Formula	Symmetry	Case	Functional	Remark	Result	observed
Mg₃Pt₁₂Ge	P4/mmm	-	HSE	-	density of states within about 0.4 eV of the Fermi level 0.559 states/eV per atom	-
PdNi3	C2/m	(010) surface, 6.4 Å film	GGA-PBEsol	-	surface energy 2.34 J/m2	-
LiAlPb₂O₆	R3	neutral vacancy on the Pb sublattice (site 1 of 2), supercell of 40 atoms	GGA-PBEsol	-	calculated widest gap near the Fermi level 0.534 eV; calculated gap between filled and empty levels 0.000 eV	-
anatase TiO2	I41/amd	Rh substituting for Ti, 1 in 10	DD-RSH-CAM	doubtful: the run may have ended in a false, metastable or unconverged electronic or spin state	calculated widest gap near the Fermi level 2.726 eV; calculated gap between filled and empty levels 0.000 eV; net spin moment of the cell 1 μB; largest spin moment on one atom 0.554 μB	undoped TiO2 (anatase, I41/amd): band gap 3.2 eV (bulk value)
Ca₂Rh₃Ni	R3̄m	neutral H interstitial, supercell of 24 atoms	r²SCAN	-	largest shift of a host atom 0.103 Å	-
PtAgCu₂	P4/mmm	(110) slab, film 7.9 angstroms in thickness	rev-vdW-DF2	-	calculated band gap 0.00 eV	-
Y₅PtS₄	I4/mmm	-	r2SCAN-L	-	density of states within about 0.2 eV of the Fermi level 0.508 states/eV per atom	-
FeNb₂S₆	C2/m	-	PBEsol+DMFT	-	largest lasting moment of a d shell in the paramagnet 2.129 μB; largest instantaneous moment of a d shell 2.421 μB	-
Zr₃TiO	Pm3̄m	-	HSEsol	-	density of states within about 0.4 eV of the Fermi level 0.619 states/eV per atom	-
fluorite-type PtSn2	Fm-3m	(110) surface, 6.8 Å film	r²SCAN	-	surface energy 0.72 J/m2	-
MgRh₄Zn₂Ge	P4/mmm	Ga at the Zn position (site 2 of 2), site fraction 1/8	SevenNet-0 (machine-learned potential)	-	substitution energy -0.73 eV	-
Sr6RhGa2	P31m	-	GGA-PBEsol	-	density of states within about 0.4 eV of the Fermi level 0.762 states/eV per atom	-
Rh₃CuZn₂	Cmmm	-	HISS	-	density of states within about 0.4 eV of the Fermi level 0.495 states/eV per atom	-
Ca₂IrPt₃Al₄	P4̄m2	-	rev-vdW-DF2	-	density of states within about 0.4 eV of the Fermi level 0.419 states/eV per atom	-
NbAu₂	Cmcm	(001) slab, film 4.8 angstroms in thickness	SOGGA	-	density of states within about 0.2 eV of the Fermi level 0.423 states/eV per atom	-
ZnGaSnSb3	Imm2	(100) surface, 8.8 Å film	rev-vdW-DF2	-	work function 4.71 eV	-
Nb4V2C3	P31m	-	HISS	-	calculated band gap 0.00 eV	-
Hf6Fe5Ni	C2/m	Co substituting for Fe (site 2 of 3), 1 in 10	r2SCAN+rVV10	-	spin polarisation near the Fermi level 16.78 %; largest spin moment on one atom 1.254 μB	-
HfZr2S6	P-3m1	-	r²SCAN	-	lattice constant a 4.703 Å; lattice constant c 9.145 Å; density 5.246 g/cm³; mean distance to the nearest neighbour 2.555 Å; shortest distance between two atoms 2.525 Å	-
Mo₃VTe₈	P6̄m2	Se at the Te position (site 3 of 4), site fraction 1/24	HSE	-	calculated widest gap near the Fermi level 0.456 eV; calculated gap between filled and empty levels 0.456 eV; net spin moment of the cell 3 μB; largest spin moment on one atom 1.482 μB	-
spinel Ni₂GeO₄	-	Ta at the Ge position, site fraction 1/4	r²SCAN	-	lattice constant a 8.306 Å; mean distance from the doped site to its 4 nearest neighbours 1.868 Å; change in volume per atom 3.087 %	-
GeTiTe₃	-	I at the Te position in a sheet, site fraction 1/24	r²SCAN	doubtful: the cells may be in different spin or electronic states, so their differences needn't come from the stated change	lattice constant a 6.940 Å; change in area per atom -0.502 %	-
Ag₂MoBr₆	R3̄	ultrathin sheet, layer number N = 1	rVV10	-	work function 6.11 eV	-
Mg₂VNi₉	P4/mmm	Ta at the vanadium position, site fraction 1/4	GGA-PBEsol	-	substitution energy -0.46 eV	-